Computed values

Compound; Case; Functional; Remark; O-H stretching vibration wavenumber without anharmonic correction [1/cm]; Bond length d(O-H) [Å]; Bader charge on H [e]
H_i in a-In-Hf-Zn-O (In:Hf:Zn = 3:1:2); charge +1, hydroxyl configuration, O coordinated to Zn at 1.95 Å and In at 2.13 Å, second-nearest O to H at 1.77 Å; r2SCAN; "a learned potential made the glass; this method's wavenumbers just missed their lab check"; 3279; 0.986; 0.61